DFT results

Within DFT-HSE06, NpOI (P4/nmm) is found to have a calculated band gap of 2.82 eV. Within DFT-HSE06, Cs2CuBr2Cl2 (Cmce) is found to have a calculated band gap of 2.49 eV. Within r²SCAN+rVV10, C$_{8}$H$_{24}$Ge$_{4}$MnN$_{2}$S$_{10}$ (I$\bar{4}$) is found to have a calculated band gap of 2.25 eV. Within DFT-r2SCAN, ScGaGe$_{2}$ (I4/mmm) is found to have a calculated band gap of 0.00 eV. Within DFT-HSE06, FeSbO$_{2}$ (R$\bar{3}$m) is found to have a calculated band gap of 0.00 eV. Within DFT-r2SCAN, Pd$_{2}$AgSn$_{2}$ (P$\bar{3}$m1) is found to have a calculated band gap of 0.00 eV. Within DFT-r2SCAN, MnPt$_{12}$Sn$_{3}$ (P4/mmm) is found to have a calculated band gap of 0.00 eV. NaAgSe (P4/nmm) was studied in DFT-HSE06, where its calculated band gap equals 0.94 eV. Within DFT-HSE06, BaIr$_{2}$P$_{2}$ (P3$_{2}$21) is found to have a calculated band gap of 0.47 eV. Within DFT-HSE06, NbCoSn (F-43m) is found to have a calculated band gap of 1.44 eV. Within DFT-HSE06, LaCo2GaC (Cmcm) is found to have a calculated band gap of 0.00 eV. BaIr2Sn2 (P4/nmm) was studied in DFT-HSE06, where its calculated band gap equals 0.00 eV. KBa2P (R3m) was studied in DFT-HSE06, where its calculated band gap equals 0.00 eV. C14H28Co3N6O20P4 (P-1) was studied in DFT-HSE06, where its calculated band gap equals 4.41 eV. SrNi$_{2}$Sn (R$\bar{3}$m) was studied in DFT-r2SCAN, where its calculated band gap equals 0.00 eV. CdZnTe2 (P3m1) was studied in GW (G0W0 from r²SCAN), where its calculated band gap equals 1.93 eV. Within DFT-HSE06, MgZrBi2 (P4/mmm) is found to have a calculated band gap of 0.00 eV. KScH2As2O8 (C2/c) was studied in DFT-HSE06, where its calculated band gap equals 6.15 eV. Within r²SCAN+rVV10, Ca3Bi4 (Cmcm) is found to have a calculated band gap of 0.00 eV. Within DFT-HSE06, CsAuF$_{4}$ (Immm) is found to have a calculated band gap of 4.55 eV. Tl$_{2}$PbZrS$_{4}$ (C2/c) was studied in DFT-HSE06, where its calculated band gap equals 1.42 eV. Within GW (G0W0 from r²SCAN), Al2TeSe4 (I4/m) is found to have a calculated band gap of 2.52 eV. Within DFT-HSE06, BaH$_{2}$S$_{8}$ (P$\bar{1}$) is found to have a calculated band gap of 2.96 eV. Within DFT-r2SCAN, tetragonal CeCu2Si2 (I4/mmm) is found to have a calculated band gap of 0.00 eV. When it is measured, the band gap is 0 eV (a metal, no gap).